[DFT (PBEsol)] Ca2Ag, slab cut parallel to the (10-10) plane, around 7 Å in thickness: density of electronic states g(E) within roughly 0.2 eV on either side of the Fermi level = 0.907 states/eV per atom
[DFT (PBEsol)] Sc2Ni6B (No. 225): density of electronic states g(E) within roughly 0.2 eV on either side of the Fermi level = 0.703 states/eV per atom
[r2SCAN+rVV10] CrRh5 (No. 65), (010)-oriented surface, film thickness 22.4 Å: density of electronic states g(E) within roughly 0.2 eV on either side of the Fermi level = 1.054 states/eV per atom, spin polarization near EF = 25.53 %, largest local spin magnetic moment μ_spin = 2.685 μB
[AM05] InSn5, (010) film, about 14 Å thick ({110} on the underlying tetragonal axes), with Ge for the outermost Sn: density of electronic states g(E) within roughly 0.2 eV on either side of the Fermi level = 0.466 states/eV per atom